Relaxed structures from a DFT study of C on O's site next to Ga on Zr's site in ZrO2 (P21/c); on the O site with 3 Zr at a mean 2.09 Å

They can include metastable forms, forms that only their symmetry keeps from distorting, and reference structures, such as a clean host or a free molecule. Many lattices were held, and may come from another functional. Learned potentials proposed many of the starting structures, and made any amorphous part.

A supercell with the defect (1 C, 1 Ga, 95 O and 47 Zr atoms, charge +2, net moment 1 μB), relaxed in HSE06:
144
Lattice="-4.2917 -10.4497 -5.2508 4.2917 -10.4497 5.2508 -11.1685 5.2249 5.2802" pbc="T T T"
Zr -3.356 -10.212 -3.718
O -4.949 -9.108 -2.762
O -4.49 -11.787 -2.53
O -4.49 -6.574 -2.517
O -2.634 -14.81 -1.814
O -7.769 -9.554 -1.844
O -2.625 -9.56 -1.825
O -2.641 -4.315 -1.823
Zr -6.06 -10.665 -1.536
Zr -6.086 -5.489 -1.537
Zr -3.823 -13.281 -1.107
Zr -8.972 -8.079 -1.082
Zr -3.826 -8.053 -1.103
O -2.079 -17.503 -0.864
O -2.101 -12.19 -0.811
O -7.254 -12.147 -0.774
O -12.411 -6.96 -0.779
O -7.28 -6.942 -0.764
O -2.11 -6.931 -0.803
O -0.094 -19.6 -0.11
O -5.385 -14.419 -0.117
O -0.186 -14.383 -0.115
O -10.535 -9.188 -0.084
O -5.385 -9.184 -0.127
O -0.255 -9.162 -0.115
O -10.537 -3.95 -0.095
O -5.427 -3.987 -0.109
O -0.251 -3.93 -0.139
O -4.915 -11.723 0.112
O -4.932 -6.498 0.117
O -10.088 -6.499 0.156
O -3.046 -3.472 0.738
O -3.071 -13.964 0.794
O -8.192 -8.757 0.801
O -3.065 -8.707 0.801
O -8.202 -3.541 0.797
O -13.305 -3.471 0.857
Zr -1.33 -18.089 1.081
Zr -1.379 -12.864 1.09
Zr -6.475 -12.827 1.111
Zr -11.641 -7.628 1.131
Zr -6.492 -7.619 1.113
Zr -1.374 -7.569 1.096
Zr -11.609 -2.385 1.145
Zr -6.512 -2.408 1.13
Zr -1.32 -2.38 1.093
Zr -4.255 -15.462 1.543
Zr 0.916 -15.447 1.534
Zr -4.242 -10.225 1.516
Zr 0.722 -10.197 1.498
Zr -4.25 -4.987 1.522
Zr 0.911 -5.008 1.53
Zr -4.254 0.203 1.529
Zr -9.4 -10.216 1.564
Zr -9.398 -5.014 1.562
O -2.539 -16.597 1.811
O -2.541 -11.328 1.818
O -2.541 -6.082 1.827
O -2.534 -0.908 1.813
O -7.695 -11.349 1.88
O -7.722 -6.181 1.926
O -12.826 -6.116 1.853
O -7.691 -0.932 1.893
O -0.699 -14.374 2.499
O -5.819 -14.334 2.519
O -10.968 -9.115 2.545
O -5.8 -9.098 2.52
O -0.689 -9.06 2.497
O -10.952 -3.895 2.548
O -5.814 -3.882 2.518
O -0.663 -3.847 2.488
O -5.825 1.321 2.534
O -0.28 -11.852 2.713
O -5.35 -11.792 2.749
O -5.344 -6.554 2.742
O -5.357 -17.034 2.765
O -10.501 -11.781 2.781
O -10.507 -6.578 2.798
O -0.221 -6.541 2.762
O -10.502 -1.368 2.793
O -5.354 -1.343 2.777
O -3.486 -14.791 3.411
O -3.481 -9.562 3.43
O -8.616 -4.299 3.444
O -3.479 -4.304 3.407
O -8.649 -14.817 3.466
O -8.599 -9.484 3.47
O -8.622 0.865 3.466
C 2.2 -10.916 3.621
O 1.289 -9.94 3.587
Zr -6.897 -10.663 3.722
Zr -1.799 -10.69 3.749
Zr -12.089 -5.451 3.741
Zr -1.782 -5.421 3.728
Zr -6.917 -15.903 3.76
Zr -12.072 -10.672 3.75
Zr -6.91 -5.427 3.753
Zr -12.087 -0.214 3.754
Zr -6.913 -0.241 3.782
Zr 0.336 -13.353 4.13
Zr -4.631 -8.034 4.133
Zr -4.684 -13.3 4.16
Zr -9.755 -13.223 4.193
Zr -9.818 -8.025 4.214
Zr 0.409 -8.004 4.217
Zr -9.83 -2.844 4.192
Zr -4.667 -2.814 4.165
Zr -9.817 2.369 4.175
O 1.931 -12.004 4.349
O -2.985 -12.174 4.472
O -8.077 -12.137 4.496
O -2.94 -6.942 4.461
O -8.129 -1.751 4.535
O -8.18 -6.776 4.703
O -1.127 -9.188 5.157
O -6.251 -9.142 5.155
O -6.225 -3.952 5.152
O -5.735 -6.499 5.345
O -10.951 -11.693 5.394
O -5.759 -11.694 5.391
O -0.685 -11.743 5.388
O -10.965 -6.467 5.417
O -0.616 -6.528 5.379
O -10.943 -1.261 5.412
O -5.791 -1.273 5.414
O -10.93 3.953 5.354
O 1.229 -8.733 6.04
O -3.925 -8.733 6.066
O -3.885 -3.5 6.052
O -9.076 1.714 6.071
O -9.052 -8.628 6.162
O -9.053 -3.641 6.185
Zr -7.21 -7.74 6.309
Zr -2.204 -7.644 6.389
Zr -7.346 -2.403 6.401
Zr -5.063 -10.264 6.82
Zr -5.045 -5 6.751
O -8.523 -11.301 7.098
O -3.373 -6.118 7.092
O -8.547 -0.906 7.112
O -6.636 -9.141 7.787
O -6.596 -3.87 7.78
O -6.241 -6.579 7.915
Ga -7.117 -5.274 9.046
